First-principles data

When PdAs2 (Pa-3) is calculated with r²SCAN, for the best-conducting or the mean polarisation (remark: above a zero of ε1 at 0.29 eV that is too damped to count), the lowest plasmon energy for the most conductive or the average polarisation is 20.06 eV. We ran r²SCAN+rVV10, for the best-conducting or the mean polarisation on KCdSn (P6₃/mmc, No. 194) (remark: above a zero of ε1 at 1.75 eV that is too damped to count) and found that its lowest plasmon energy for the most conductive or the average polarisation is 9.91 eV. We ran r²SCAN, for the best-conducting or the mean polarisation on ordered Na₀.₅Li₂.₅Sn₂ (R3m, No. 160) (remark: above a zero of ε1 at 0.32 eV that is too damped to count) and found that its lowest plasmon energy for the most conductive or the average polarisation is 12.07 eV. We ran r²SCAN, for the best-conducting or the mean polarisation on Mg₂AgZn₃ (P6₃/mmc, No. 194) and found that its lowest plasmon energy for the most conductive or the average polarisation is 11.76 eV. When ThSb2 (P4/nmm) is calculated with r²SCAN, for the best-conducting or the mean polarisation (remark: above a zero of ε1 at 1.64 eV that is too damped to count), the lowest plasmon energy for the most conductive or the average polarisation is 15.17 eV. We ran r²SCAN, for the best-conducting or the mean polarisation on Y₅HfCu₆Si₆ (P-31m, No. 162) (remark: above a zero of ε1 at 0.69 eV that is too damped to count) and found that its lowest plasmon energy for the most conductive or the average polarisation is 15.32 eV. We ran r²SCAN, for the best-conducting or the mean polarisation on YbRhH3 (Pm-3m) (wavelength: 633, thickness: 10) and found that its lowest plasmon energy for the most conductive or the average polarisation is 2.50 eV. When ScMg₆AlB₄ (P-6m2, No. 187) (wavelength: 532, thickness: 10) is calculated with PBEsol, for the best-conducting or the mean polarisation, the lowest plasmon energy for the most conductive or the average polarisation is 6.54 eV. We ran PBEsol, for the best-conducting or the mean polarisation on ZrOsBe (Pnma) (wavelength: 450, thickness: 10) and found that its lowest plasmon energy for the most conductive or the average polarisation is 20.37 eV. When AgAuZn₂ (Fm-3m, No. 225) is calculated with r²SCAN, for the best-conducting or the mean polarisation, the lowest plasmon energy for the most conductive or the average polarisation is 11.54 eV. We ran r²SCAN, for the best-conducting or the mean polarisation on CaZnP₂ (P4/mmm, No. 123) and found that its lowest plasmon energy for the most conductive or the average polarisation is 15.70 eV. We ran r²SCAN+rVV10, for the best-conducting or the mean polarisation on YCCl (C2/m) and found that its lowest plasmon energy for the most conductive or the average polarisation is 2.55 eV.